First-principles data

aqueous-phase scission of the molybdenum–oxygen bond in MoO$_{2}$(OH)-OMoO$_{2}$OH (a molecular model for MoO$_{3}$) by NH$_{3}$ (3 added explicit waters, c(etchant) = 1 mol/L, via initial addition of the new group to the metal) was studied in PBE0-D3(BJ)/SMD//B3LYP-D4 (remark: this method missed its lab check; the vibrations don't confirm a saddle; includes the metal's uptake of water; the metal may hold too few waters; forms with a further bridge, which can be much lower, were left out), where its ΔG of TS2 vs. separated reactants (Mo–O cleavage, 25 °C) equals 6.8 kJ mol⁻¹. the aqueous cleavage of the Si-As bond of Si(OH)3-AsH2 (a cluster model of arsenic-doped silicon) by F⁻ (3 additional explicit water molecules, 1 M etchant, associative mechanism) was studied in PBE0-D3(BJ)/SMD//B3LYP-D4 (remark: this method missed its lab check; in ωB97M-V/SMD it lies below a neighboring minimum, so is no barrier from that side), where its ΔG of TS2 vs. separated reactants (Si–As cleavage, 25 °C) equals 29.2 kJ mol⁻¹. Within ωB97M-V/C-PCM//B3LYP-D4, the aqueous cleavage of the Si-O bond of SiF3-OSi(OSiH3)3 (a cluster model of SiO2) by acid hydrolysis with H3O⁺ (3 further explicit waters, etchant at 1 mol/L, associative path) (remark: this method missed its lab check; in ωB97M-V/SMD it lies below a neighboring minimum, so is no barrier from that side; probably too high, as the hydronium must stay beside the bond) is found to have a free energy of the hydrogen-transfer transition state TS2 with respect to the isolated reactants at 25 °C of 80.5 kJ mol⁻¹. the aqueous-phase HCl attack that cleaves the Ga–O bond of the Ga-silicate model cluster Ga(OH)$_{2}$(H$_{2}$O)-OSi(OH)$_{3}$ (via initial addition of the incoming ligand to the metal, 1 M etchant as a preformed complex, 3 added explicit waters) was studied in ωB97M-V/C-PCM//B3LYP-D4 (remark: this method missed its lab check; in ωB97M-V/SMD it lies below a neighboring minimum, so is no barrier from that side; includes the metal's uptake of water; the metal may hold too few waters; forms with a further bridge, which can be much lower, were left out), where its free energy of the hydrogen-transfer transition state TS2 with respect to the isolated reactants at 25 °C equals -32.2 kJ mol⁻¹. the aqueous cleavage of the Si-O bond of SiH2(OH)-OSiH3 (a cluster model of hydrogen silsesquioxane) by HF (3 further explicit waters, etchant at 1 mol/L, associative path) was studied in r2SCAN-D4/SMD//B3LYP-D4 (remark: this method missed its lab check; in ωB97M-V/SMD it lies below a neighboring minimum, so is no barrier from that side), where its free energy of the hydrogen-transfer transition state TS2 with respect to the isolated reactants at 25 °C equals 27.6 kJ mol⁻¹ and its Gibbs free energy of TS3 (Si-O bond cleavage) relative to the separated reactants at 25 °C equals 32.3 kJ mol⁻¹. the B(OH)$_{2}$-OSi(OH)$_{3}$ + H$_{3}$O⁺ acid hydrolysis reaction in water (B-O cleavage, borosilicate glass cluster model) (no further explicit waters, etchant at 1 mol/L, associative path) was studied in ωB97M-V/SMD//B3LYP-D4 (remark: this method missed its lab check; in ωB97M-V/SMD it lies below a neighboring minimum, so is no barrier from that side; with so few waters the separated reactants lie too high, so the etchant seems too reactive), where its ΔG of TS2 vs. separated reactants (B–O cleavage, 25 °C) equals 51.7 kJ mol⁻¹. breaking of the Si–Ge bond in the SiGe model compound SiH$_{2}$(GeH$_{3}$)-GeH$_{3}$ by HF combined with ethanoic acid under aqueous conditions (with 3 extra water molecules treated explicitly, 1 mol L⁻¹ preassembled etchant, via an associative pathway) was studied in ωB97M-V/C-PCM//B3LYP-D4 (remark: this method missed its lab check; in ωB97M-V/SMD it lies below a neighboring minimum, so is no barrier from that side), where its ΔG of TS2 vs. separated reactants (Si–Ge cleavage, 25 °C) equals 101.4 kJ mol⁻¹ and its relative Gibbs energy of the third transition state (hydrogen transfer, 25 °C, separated reactants = 0) equals 88.4 kJ mol⁻¹. Within ωB97M-V/C-PCM//B3LYP-D4, the aqueous cleavage of the Si-N bond of SiF3-N(SiH3)2 (a cluster model of silicon nitride) by acid hydrolysis with H3O⁺ (3 further explicit waters, etchant at 1 mol/L, associative path) (remark: this method missed its lab check; in ωB97M-V/SMD it lies below a neighboring minimum, so is no barrier from that side) is found to have a TS2 free energy vs. free reactants (2 H transfers, 25 °C) of 82.1 kJ mol⁻¹. Within PBE0-D3(BJ)/SMD//B3LYP-D4, the NH$_{3}$-assisted Si(OH)$_{3}$-NHSiH$_{3}$ + H2O reaction (aqueous Si–N cleavage, silicon nitride cluster model) (3 additional explicit water molecules, 1 M etchant, associative mechanism) (remark: this method missed its lab check; in ωB97M-V/SMD it lies below a neighboring minimum, so is no barrier from that side) is found to have a free energy of the hydrogen-transfer transition state TS2 with respect to the isolated reactants at 25 °C of 49.6 kJ mol⁻¹ and a ΔG$_{TS4}$ relative to the sum of the isolated reactants (Si-N scission, T = 25 °C) of 33.4 kJ mol⁻¹. Within ωB97M-V/C-PCM//B3LYP-D4, Ge–Ge oxidation in GeH(GeH$_{3}$)(OH)–GeH$_{3}$ (Ge cluster model) by CH3CO3H(aq) (3 extra explicit H2O, [etchant] = 1 M, multistep oxidation pathway) (remark: this method missed its lab check; in ωB97M-V/SMD it lies below a neighboring minimum, so is no barrier from that side) is found to have a TS2 free energy vs. free reactants (2 H transfers, 25 °C) of 89.4 kJ mol⁻¹. the aqueous cleavage of the B-O bond of B(OH)2-OSi(OH)3 (a cluster model of borosilicate glass) by water (helped by H3PO4) (3 further explicit waters, etchant at 1 mol/L, associative path) was studied in PBE0-D3(BJ)/SMD//B3LYP-D4 (remark: this method missed its lab check; in ωB97M-V/SMD it lies below a neighboring minimum, so is no barrier from that side), where its TS2 free energy vs. free reactants (2 H transfers, 25 °C) equals 45.2 kJ mol⁻¹ and its Gibbs free energy of TS3 (B-O bond cleavage) relative to the separated reactants at 25 °C equals 50.5 kJ mol⁻¹. HF$_{2}$⁻-induced Si–O bond scission in Si(CH$_{3}$)$_{3}$–OSiH$_{3}$ (low-k OSG cluster model) in aqueous solution (3 additional explicit water molecules, 1 M etchant, associative mechanism) was studied in ωB97M-V/C-PCM//B3LYP-D4 (remark: this method missed its lab check; in ωB97M-V/SMD it lies below a neighboring minimum, so is no barrier from that side), where its ΔG(TS2, Si–O cleavage + H transfer) vs. separated reactants at 25 °C equals 84.5 kJ mol⁻¹. the wet-etch step in which aqueous OH⁻ breaks the SiHF-Si bond on a Si(100)-like edge of the H-capped Si10 cage (3 additional explicit water molecules, 1 M etchant, associative mechanism) was studied in LC-ωPBE-D3(BJ)/SMD//B3LYP-D4 (remark: this method missed its lab check; no saddle was found, so a constrained structure stands in for it), where its Gibbs energy change from the separated reactants to transition state 2 (Si–Si bond scission) at 25 °C equals 10.6 kJ mol⁻¹. Within ωB97M-V/SMD//B3LYP-D4, the Si–N bond-breaking reaction between HF$_{2}$⁻ and a cluster mimicking silicon nitride (Si(NH$_{2}$)$_{3}$-NHSiH$_{3}$) under aqueous conditions (3 additional explicit water molecules, 1 M etchant, associative mechanism) (remark: this method missed its lab check; in ωB97M-V/SMD it lies below a neighboring minimum, so is no barrier from that side) is found to have a free energy of the hydrogen-transfer transition state TS2 with respect to the isolated reactants at 25 °C of 28.8 kJ mol⁻¹. aqueous-phase scission of the silicon–oxygen bond in Si(OH)$_{3}$-OSiH$_{3}$ (a molecular model for SiO$_{2}$) by H$_{3}$PO$_{4}$ (3 additional explicit water molecules, 1 M etchant, associative mechanism) was studied in ωB97M-V/C-PCM//B3LYP-D4 (remark: this method missed its lab check; in ωB97M-V/SMD it lies below a neighboring minimum, so is no barrier from that side), where its free energy of the hydrogen-transfer transition state TS2 with respect to the isolated reactants at 25 °C equals 66.7 kJ mol⁻¹ and its Gibbs free energy of TS3 (Si-O bond cleavage) relative to the separated reactants at 25 °C equals 63.1 kJ mol⁻¹. Si–O bond scission by H$_{3}$PO$_{4}$ in water for the SiH(OSiH$_{3}$)$_{2}$–OSiH$_{3}$ cluster model of hydrogen silsesquioxane (HSQ) (3 additional explicit water molecules, 1 M etchant, associative mechanism) was studied in PBE0-D3(BJ)/SMD//B3LYP-D4 (remark: this method missed its lab check; in ωB97M-V/SMD it lies below a neighboring minimum, so is no barrier from that side), where its ΔG(TS2, Si–O cleavage + H transfer) vs. separated reactants at 25 °C equals 65.6 kJ mol⁻¹. Within ωB97M-V/SMD//B3LYP-D4, Si–O bond scission in aqueous Si(OSiH$_{3}$)$_{2}$(OH)-OSiH$_{3}$, a molecular model of SiO$_{2}$, by H2O with the aid of H$_{2}$SO$_{4}$ (with 3 extra water molecules treated explicitly, 1 mol L⁻¹ preassembled etchant, via an associative pathway) (remark: this method missed its lab check; in ωB97M-V/SMD it lies below a neighboring minimum, so is no barrier from that side) is found to have a free energy of the hydrogen-transfer transition state TS2 with respect to the isolated reactants at 25 °C of 66.8 kJ mol⁻¹. Within DLPNO-CCSD(T)/CBS//B3LYP-D4 plus ωB97M-V/SMD solvation, the aqueous cleavage of the Si-O bond of Si(OH)2-O in the ring Si(OH)2O(SiH2O) (a cluster model of strained SiO2) by water (3 additional explicit water molecules, pure water, associative mechanism) (remark: this method missed its lab check; in ωB97M-V/SMD it lies below a neighboring minimum, so is no barrier from that side) is found to have a free energy of the hydrogen-transfer transition state TS2 with respect to the isolated reactants at 25 °C of 19.3 kJ mol⁻¹. Within r2SCAN-D4/SMD//B3LYP-D4, F⁻-induced Si–Sn bond scission in the SiGeSn model cluster Si(OH)$_{3}$-SnH$_{3}$ in water (3 additional explicit water molecules, 1 M etchant, associative mechanism) (remark: this method missed its lab check; in ωB97M-V/SMD it lies below a neighboring minimum, so is no barrier from that side) is found to have a ΔG of TS2 vs. separated reactants (Si–Sn cleavage, 25 °C) of 8.6 kJ mol⁻¹. Si nitride Si-N scission by HF (Si(NH$_{2}$)$_{3}$-NHSi(NH$_{2}$)$_{3}$ cluster, aqueous phase) (3 additional explicit water molecules, 1 M etchant, associative mechanism) was studied in LC-ωPBE-D3(BJ)/SMD//B3LYP-D4 (remark: this method missed its lab check; in ωB97M-V/SMD it lies below a neighboring minimum, so is no barrier from that side), where its free energy of the hydrogen-transfer transition state TS2 with respect to the isolated reactants at 25 °C equals -16.9 kJ mol⁻¹. Within ωB97M-V/C-PCM//B3LYP-D4, the aqueous cleavage of the Zn-O bond of Zn(OH)(H2O)2-OIn(OH)2(H2O) (a cluster model of an oxide of In, Ga, Zn or Sn, such as IGZO or ITO) by oxalic acid (3 further explicit waters, etchant at 1 mol/L, a path on which the metal first binds the new group) (remark: this method missed its lab check; the vibrations don't confirm a saddle; includes the metal's uptake of water; the metal may hold too few waters; forms with a further bridge, which can be much lower, were left out) is found to have a Gibbs free energy of TS2 (Zn–O bond formation) relative to the separated reactants at 25 °C of -64.3 kJ mol⁻¹. Within ωB97M-V/SMD//B3LYP-D4, the aqueous cleavage of the Si-O bond of Si(OSiH3)F2-OSiH3 (a cluster model of SiO2) by H2SO4 (3 further explicit waters, etchant at 1 mol/L, its parts already together, associative path) (remark: this method missed its lab check; in ωB97M-V/SMD it lies below a neighboring minimum, so is no barrier from that side) is found to have a free energy of the hydrogen-transfer transition state TS2 with respect to the isolated reactants at 25 °C of 69.7 kJ mol⁻¹ and a Gibbs free energy of TS3 (Si-O bond cleavage and H transfer) relative to the separated reactants at 25 °C of 67.6 kJ mol⁻¹. Within PBE0-D3(BJ)/SMD//B3LYP-D4, the reaction of the OH⁻ anion with Ga(OH)$_{2}$(H$_{2}$O)–AsH$_{2}$ (model compound for GaAs) that cleaves the Ga–As linkage in water (1 further explicit water, etchant at 1 mol/L, hydrolysis) (remark: this method missed its lab check; in ωB97M-V/SMD it lies below a neighboring minimum, so is no barrier from that side; includes the metal's uptake of water; the metal may hold too few waters; with so few waters the separated reactants lie too high, so the etchant seems too reactive) is found to have a free energy of the hydrogen-transfer transition state TS2 with respect to the isolated reactants at 25 °C of 0.4 kJ mol⁻¹. Si(OSiH$_{3}$)F$_{2}$–OSiH$_{3}$ + H2O (aqueous Si–O cleavage, SiO$_{2}$ cluster model) (3 additional explicit water molecules, pure water, associative mechanism) was studied in r2SCAN-D4/SMD//B3LYP-D4 (remark: this method missed its lab check; in ωB97M-V/SMD it lies below a neighboring minimum, so is no barrier from that side), where its free energy of the hydrogen-transfer transition state TS2 with respect to the isolated reactants at 25 °C equals 17.6 kJ mol⁻¹. Within r2SCAN-D4/SMD//B3LYP-D4, the aqueous cleavage of the Si-H bond of SiH(SiH3)2-H (a cluster model of silicon) by two HF (with 3 extra water molecules treated explicitly, 1 mol L⁻¹ preassembled etchant, via an associative pathway) (remark: this method missed its lab check; in ωB97M-V/SMD it lies below a neighboring minimum, so is no barrier from that side) is found to have a Gibbs free energy of TS2 (Si–H bond cleavage with H transfer) relative to the separated reactants at 25 °C of 77.9 kJ mol⁻¹. Within PBE0-D3(BJ)/SMD//B3LYP-D4, cleavage by H$_{3}$PO$_{4}$ in water of the Si–N bond of a corner SiF-NH unit in the silicon nitride cage cluster Si$_{4}$(NH)$_{6}$ with its remaining corners capped by H (3 additional explicit water molecules, 1 M etchant, associative mechanism) (remark: this method missed its lab check; in ωB97M-V/SMD it lies below a neighboring minimum, so is no barrier from that side) is found to have a ΔG of TS2 vs. separated reactants (Si–N cleavage, 25 °C) of -27.5 kJ mol⁻¹. Within PBE0-D3(BJ)/SMD//B3LYP-D4, the reaction of the HF$_{2}$⁻ anion with Si(SiH$_{3}$)$_{2}$(OH)–GeH$_{3}$ (model compound for SiGe) that cleaves the Si–Ge linkage in water (3 additional explicit water molecules, 1 M etchant, associative mechanism) (remark: this method missed its lab check; no saddle was found, so a constrained structure stands in for it) is found to have a ΔG of TS2 vs. separated reactants (Si–Ge cleavage, 25 °C) of 72.2 kJ mol⁻¹. Within PBE0-D3(BJ)/SMD//B3LYP-D4, SiGe oxide etching by aqueous HF plus H$_{3}$O⁺ (cluster Ge(OH)$_{3}$-OSiH$_{3}$, Ge-O bond broken) (with 3 extra water molecules treated explicitly, 1 mol L⁻¹ preassembled etchant, via an associative pathway) (remark: this method missed its lab check; in ωB97M-V/SMD it lies below a neighboring minimum, so is no barrier from that side) is found to have a free energy of the hydrogen-transfer transition state TS2 with respect to the isolated reactants at 25 °C of 23.6 kJ mol⁻¹. Within ωB97M-V/SMD//B3LYP-D4, the aqueous cleavage of the Si-Sb bond of SiH2(OH)-SbH2 (a cluster model of antimony-doped silicon) by HF (3 additional explicit water molecules, 1 M etchant, associative mechanism) (remark: this method missed its lab check; in ωB97M-V/SMD it lies below a neighboring minimum, so is no barrier from that side) is found to have a ΔG of TS2 vs. separated reactants (Si–Sb cleavage, 25 °C) of 43.9 kJ mol⁻¹ and a relative Gibbs energy of the third transition state (hydrogen transfer, 25 °C, separated reactants = 0) of 29.5 kJ mol⁻¹. the oxidation reaction between H$_{2}$O$_{2}$(aq) and the germanium-silicon bond of Ge(OSiH$_{3}$)(SiH$_{3}$)$_{2}$-SiH$_{3}$ (cluster representation of SiGe with its native oxide on top) (3 extra explicit H2O, [etchant] = 1 M, multistep oxidation pathway) was studied in LC-ωPBE-D3(BJ)/SMD//B3LYP-D4 (remark: this method missed its lab check; no saddle was found, so a constrained structure stands in for it), where its ΔG of TS2 vs. separated reactants (Ge–Si cleavage, 25 °C) equals 102.5 kJ mol⁻¹. aqueous-phase scission of the hafnium–oxygen bond in Hf(OH)$_{2}$F-OHf(OH)$_{3}$ (a molecular model for HfO$_{2}$) by H$_{3}$PO$_{4}$ (3 added explicit waters, c(etchant) = 1 mol/L, via initial addition of the new group to the metal) was studied in PBE0-D3(BJ)/SMD//B3LYP-D4 (remark: this method missed its lab check; in ωB97M-V/SMD it lies below a neighboring minimum, so is no barrier from that side; includes the metal's uptake of water; the metal may hold too few waters; forms with a further bridge, which can be much lower, were left out), where its free energy of the hydrogen-transfer transition state TS2 with respect to the isolated reactants at 25 °C equals -76.1 kJ mol⁻¹. the aqueous cleavage of the B-O bond of B(OH)2-OSi(OH)3 (a cluster model of borosilicate glass) by H3PO4 (2 further explicit waters, etchant at 1 mol/L, associative path) was studied in r2SCAN-D4/SMD//B3LYP-D4 (remark: this method missed its lab check; in ωB97M-V/SMD it lies below a neighboring minimum, so is no barrier from that side), where its free energy of the hydrogen-transfer transition state TS2 with respect to the isolated reactants at 25 °C equals 33.9 kJ mol⁻¹.